formula & symmetry & functional & result \\
\hline
CsNa2MoF6 & P21/c, #14 & r2SCAN+U & EFG tensor eigenvalue V_zz for Cs -11.9 ×10²¹ V/m²; EFG asymmetry parameter η at the Cs site 0.86; magnitude of C_Q(Cs) 0.990 MHz; Cs NQR frequency ν_NQR (highest line) 0.195 MHz; EFG tensor eigenvalue V_zz for Na 0.96 ×10²¹ V/m²; EFG asymmetry parameter η at the Na site 0.89 \\
YHfZn4 & Pmmm & r²SCAN & EFG tensor eigenvalue V_zz for Y -2.31 ×10²¹ V/m²; EFG asymmetry parameter η at the Y site 0.02; EFG tensor eigenvalue V_zz for Hf -24.7 ×10²¹ V/m²; EFG asymmetry parameter η at the Hf site 0.05; magnitude of C_Q(Hf) 2010 MHz; Hf NQR frequency ν_NQR (highest line) 431 MHz \\
KAu3S2 & P-3m1, #164 & r2SCAN+rVV10 & EFG tensor eigenvalue V_zz for K 0.71 ×10²¹ V/m²; EFG asymmetry parameter η at the K site 0.00; magnitude of C_Q(K) 1.03 MHz; K NQR frequency ν_NQR (highest line) 0.515 MHz; EFG tensor eigenvalue V_zz for S 2.06 ×10²¹ V/m²; EFG asymmetry parameter η at the S site 0.00 \\
Y2ScP3 & P-3m1, #164 & r²SCAN & EFG tensor eigenvalue V_zz for Y 0.03 ×10²¹ V/m²; EFG tensor eigenvalue V_zz for Sc 0.04 ×10²¹ V/m²; EFG asymmetry parameter η at the Sc site 0.00; magnitude of C_Q(Sc) 0.220 MHz; Sc NQR frequency ν_NQR (highest line) 0.047 MHz \\
La5YS6 & C2/m & r²SCAN & EFG tensor eigenvalue V_zz for Y 0.53 ×10²¹ V/m²; EFG asymmetry parameter η at the Y site 0.02 \\
CsAcNb2O7 & P4/mmm, #123 & r²SCAN & EFG tensor eigenvalue V_zz for Cs 2.06 ×10²¹ V/m²; EFG asymmetry parameter η at the Cs site 0.00; magnitude of C_Q(Cs) 0.171 MHz; Cs NQR frequency ν_NQR (highest line) 0.037 MHz; EFG tensor eigenvalue V_zz for Ac 8.40 ×10²¹ V/m²; EFG asymmetry parameter η at the Ac site 0.00 \\
Zr2PdSb & P21/m, #11 & r²SCAN & EFG tensor eigenvalue V_zz for Pd -5.12 ×10²¹ V/m²; EFG asymmetry parameter η at the Pd site 0.54; magnitude of C_Q(Pd) 81.6 MHz; Pd NQR frequency ν_NQR (highest line) 23.3 MHz; EFG tensor eigenvalue V_zz for Sb -4.15 ×10²¹ V/m²; EFG asymmetry parameter η at the Sb site 0.66 \\
Y8PdGa2 & C2/m & r²SCAN & EFG tensor eigenvalue V_zz for Pd 2.16 ×10²¹ V/m²; EFG asymmetry parameter η at the Pd site 0.74; magnitude of C_Q(Pd) 34.5 MHz; Pd NQR frequency ν_NQR (highest line) 9.53 MHz; EFG tensor eigenvalue V_zz for Ga 3.29 ×10²¹ V/m²; EFG asymmetry parameter η at the Ga site 0.11 \\
LiBeBO3 & P-1, #2 & r²SCAN & EFG tensor eigenvalue V_zz for Li -0.09 ×10²¹ V/m²; EFG asymmetry parameter η at the Li site 0.43; magnitude of C_Q(Li) 0.087 MHz; Li NQR frequency ν_NQR (highest line) 0.045 MHz; EFG tensor eigenvalue V_zz for Be 0.34 ×10²¹ V/m²; EFG asymmetry parameter η at the Be site 0.84 \\
Y2Ga2Te & R-3m, #166 & r²SCAN & EFG tensor eigenvalue V_zz for Y 1.20 ×10²¹ V/m²; EFG asymmetry parameter η at the Y site 0.00; EFG tensor eigenvalue V_zz for Ga -1.01 ×10²¹ V/m²; EFG asymmetry parameter η at the Ga site 0.00; magnitude of C_Q(Ga) 4.17 MHz; Ga NQR frequency ν_NQR (highest line) 2.09 MHz \\
TaMo2Te6 & C2/m, #12 & r2SCAN+rVV10 & EFG tensor eigenvalue V_zz for Ta -9.40 ×10²¹ V/m²; EFG asymmetry parameter η at the Ta site 0.68; magnitude of C_Q(Ta) 720 MHz; Ta NQR frequency ν_NQR (highest line) 147 MHz; EFG tensor eigenvalue V_zz for Mo -8.98 ×10²¹ V/m²; EFG asymmetry parameter η at the Mo site 0.84 \\
FeCr2Ti3(PO4)6 & P1, #1 & r2SCAN+U & EFG tensor eigenvalue V_zz for Fe -16.1 ×10²¹ V/m²; EFG asymmetry parameter η at the Fe site 0.78 \\
Mg3Pt4Al & P4/mmm, #123 & r²SCAN & EFG tensor eigenvalue V_zz for Al -0.35 ×10²¹ V/m²; EFG asymmetry parameter η at the Al site 0.00; magnitude of C_Q(Al) 1.24 MHz; Al NQR frequency ν_NQR (highest line) 0.372 MHz \\
Eu2GeSe4 & P21, #4 & r2SCAN+rVV10 & EFG tensor eigenvalue V_zz for Ge -1.30 ×10²¹ V/m²; EFG asymmetry parameter η at the Ge site 0.31; magnitude of C_Q(Ge) 6.14 MHz; Ge NQR frequency ν_NQR (highest line) 1.02 MHz \\
VMo8 & I4/mmm, #139 & r²SCAN & EFG tensor eigenvalue V_zz for V 0.09 ×10²¹ V/m²; EFG asymmetry parameter η at the V site 0.00; magnitude of C_Q(V) 0.114 MHz; V NQR frequency ν_NQR (highest line) 0.024 MHz \\
Zr2TaAl & Pmmm, #47 & r²SCAN & EFG tensor eigenvalue V_zz for Zr 0.92 ×10²¹ V/m²; EFG asymmetry parameter η at the Zr site 0.71; magnitude of C_Q(Zr) 3.93 MHz; Zr NQR frequency ν_NQR (highest line) 1.09 MHz; EFG tensor eigenvalue V_zz for Ta -17.8 ×10²¹ V/m²; EFG asymmetry parameter η at the Ta site 0.54 \\